Simulation summary

Task: estimate the ωB97M-V/SMD//B3LYP-D4 with no outer waters result for [Y(C3H3O4)(H2O)7]²⁺(aq) (square antiprismatic, singlet, ligand bound by 1 carboxyl O, protonated at carboxyl O; ligand, in any protonation state: malonate).
Answer: intrinsic atomic orbital charge on Y 1.47 e, intrinsic atomic orbital charge on the malonate ligand -0.56 e, mean intrinsic atomic orbital charge per water ligand 0.16 e and intrinsic atomic orbital charge on the most positive H 0.435 e

Task: estimate the B3LYP-D4/C-PCM with 12 explicit outer waters result for [Au(HSO4)(H2O)] in water (linear, singlet, ligand bound by 1 sulfuryl O, protonated at sulfuryl O; ligand, in any protonation state: sulfate) (remark: a species often fell apart among outer waters).
Answer: mean bond length from Au to the ligand's sulfuryl O 2.058 Å, mean bond length from Au to water 2.057 Å, number of hydrogen bonds donated to the outer waters 3 and number of hydrogen bonds accepted from the outer waters 4

Q: What does r2SCAN on HSE06 geometries give for the Lu_Hf-S_O complex in monoclinic HfO2 (space group P21/c) (charge 0, spin 1/2, on the O site with 3 Hf at a mean 2.08 Å, about C1 symmetry, nucleus: O with 3 Hf at 2.12 to 2.24 Å and 1 Lu at 2.29 Å, 2.89 Å from the atom with the most spin) (remark: this charge is never the stable one)?
A: The quadrupole coupling eQVzz/h of ¹⁷O is 0.34 MHz and the net spin on the atom (in its Voronoi cell) is 0.045 electrons.

Q: What does r2SCAN+rVV10 give for a short-circuited Mo(110)/HfO2(001)/Mo(110) capacitor with a polar Pca2_1 film (8 cation planes thick, bcc Mo strained to fit the film, abrupt single-domain model, polarization counted from cubic fluorite, with 1/2 H added for each outermost cation at its top interface, polarized away from the top interface, planes counted from the interface that the polarization points away from) (remark: not checked against measurements)?
A: The mean cation Bader charge in cation plane 7 is 2.65 e and the mean cation Bader charge in cation plane 8 is 2.29 e.

Task: estimate the HSE06 hybrid DFT result for the C_N-Zr_Al complex in AlN (lowest formation energy configuration for each q) (remark: not checked against measurements).
Answer: change in formation energy at a hydrostatic volume change of -1.5% (charge 0) 233 meV, change in formation energy at a hydrostatic volume change of +1.5% (charge 0) -226 meV, change in formation energy at -2% biaxial strain in the (001) plane (charge 0) 666 meV, change in formation energy at +2% biaxial strain in the (001) plane (charge 0) -640 meV, change in formation energy at -1% strain under uniaxial stress along [100] in the most favourable orientation (charge 0) 114 meV and change in formation energy at +1% strain under uniaxial stress along [100] in the most favourable orientation (charge 0) -118 meV

Q: What does DD-PBE0 + transition-state theory with r2SCAN prefactors give for interstitial H in amorphous In-Ti-O with an In/Ti atomic ratio of 5/1 (model 2 (155 atoms/cell)) (remark: a learned potential made the glass; the activation energy is too high, to judge by measurements on In-Ga-Zn oxides)?
A: The log10 of the defect's diffusivity in cm²/s (charge +1, at 100 °C) is -20.5, the log10 of the defect's diffusivity in cm²/s (charge +1, at 200 °C) is -16.3, the log10 of the defect's diffusivity in cm²/s (charge +1, at 300 °C) is -13.5 and the log10 of the defect's diffusivity in cm²/s (charge +1, at 400 °C) is -11.5.

Task: estimate the DLPNO-CCSD(T)/CBS//B3LYP-D4 plus ωB97M-V/SMD solvation result for Si–Si bond oxidation by H2O2 in the presence of NH3 in water (SiF3-SiH3 cluster model of Si) (3 more explicit waters, c(etchant) = 1 mol/L, etchant preassembled, oxidation in multiple steps) (remark: this method missed its lab check).
Answer: Gibbs energy of the reactant complex relative to the separated reactants (25 °C) 33.1 kJ/mol, Gibbs energy of the first transition state relative to the separated reactants (Si-O forms, 25 °C) 40.6 kJ/mol, Gibbs energy of the first intermediate relative to the separated reactants (adduct, 25 °C) 39.8 kJ/mol, Gibbs energy of the second intermediate relative to the separated reactants (adduct, 25 °C) -12.8 kJ/mol, Gibbs energy of the third transition state relative to the separated reactants (Si-O forms, Si-Si breaks, O-O breaks and H transfer, 25 °C) 11.9 kJ/mol and Gibbs energy of the product complex relative to the separated reactants (25 °C) -576.8 kJ/mol

Task: estimate the r2SCAN meta-GGA result for a Ga atom (with a share of the trapped electrons; neighbours O at 1.88 and 1.92 Å; H at 1.69 Å; nearest metal Ga at 2.47 Å; 1.09 Å from the defect) at an O vacancy holding one H (charge -1; as H on metal; the missing O was bonded to 2 Ga and 2 Zn; nearest metals Ga at 1.1 Å, Ga at 1.7 Å, Zn at 2.3 Å, Zn at 2.4 Å and Zn at 3.5 Å) in amorphous Ga-Zn oxide (Ga:Zn = 1:1) (remark: not checked against measurements; a learned potential made the glass; metals trap two of the electrons; without the cell's charged background, about 0.2 eV higher per unit of positive charge; with the core hole its sign may differ).
Answer: initial-state Ga 1s binding-energy shift (relative to its element's mean in the defect-free film) 0.30 eV and initial-state Ga 1s binding-energy shift (relative to the same atom without the defect) 0.22 eV